## Zn2MnNbO6 in P1
TM results
net magnetic moment μ: 0.4 μ_B/atom

## Co₂Cu₂Ag₃Al in P4mm
PBEsol results
net magnetic moment μ: 0.2 μ_B/atom

## SrVO₃ in P2₁/m, (010) facet, 5.9 Å slab
HSEsol results
net magnetic moment μ: 0.2 μ_B/atom

## perovskite calcium ferrate(IV) in Pnma, (100) facet, 7.9 Å slab
r2SCAN+rVV10 results
net magnetic moment μ: 0.8 μ_B/atom

## Co₂Ni₂Cu, thin (101̄0)-oriented layer, around 8 Å in thickness, indices relative to the ordered structure's axes, outermost Ni exchanged for Pt
PBEsol results
net magnetic moment μ: 0.9 μ_B/atom

## SrRuFeO₆ in P312, (112̄0) facet, 5.0 Å slab
HLE17 results
net magnetic moment μ: 0.4 μ_B/atom

## GdLuO₃ in Pnma, (001) facet, 8.4 Å slab
HSE06 results
net magnetic moment μ: 1.4 μ_B/atom

## MnFe₂Ni in P3m1, (112̄0) facet, 7.3 Å slab
r2SCAN results
net magnetic moment μ: 2.6 μ_B/atom

## CaNiAl, thin (010)-oriented layer, around 8 Å in thickness, indices relative to the ordered structure's axes, outermost Ni exchanged for Co
HSEsol results
net magnetic moment μ: 0.3 μ_B/atom

## FeCo₂ in C2/m, (110) facet, 6.8 Å slab
HSE06 results
net magnetic moment μ: 2.3 μ_B/atom

## V₂Pt₃S₃Se₇ in Cm, free-standing 2D crystal, 2-layer
HSE06+D3(BJ) results
net magnetic moment μ: 0.1 μ_B/atom

## In2V2O7 in C2/m, (110) surface, 5.1 Å film
HSE06 results
net magnetic moment μ: 0.1 μ_B/atom

## FeMo3B4 in Pm
r2SCAN results
net magnetic moment μ: 0.4 μ_B/atom

## Fe2Ge, (110) film, about 11 Å thick, with Ru for the outermost Fe
HSE06 results
net magnetic moment μ: 1.3 μ_B/atom

## Mg₅VO₆ in C2/m, (010) facet, 9.0 Å slab
HSE06 results
remark: doubtful
net magnetic moment μ: 0.2 μ_B/atom

## UIr2Si2 in P4/nmm, (100) surface, 8.1 Å film
PBEsol results
remark: not the ground state
net magnetic moment μ: 0.3 μ_B/atom